Crystal & Space group & Case & Theory & Result \\
\hline
O9Sr3W2 & C2/c & - & DFT (r2SCAN) & elastic stiffness C46 10.6 GPa \\
Ir2SnY2 & C2/c & 119Sn Mössbauer spectrum & DFT (r2SCAN) & tin isomer shift referenced to SnO2 or CaSnO3 1.55 mm/s; nuclear quadrupole splitting of Sn 0.65 mm/s; electric field gradient Vzz at Sn -7.10 ×10²¹ V/m²; EFG asymmetry parameter η at the Sn site 0.83 \\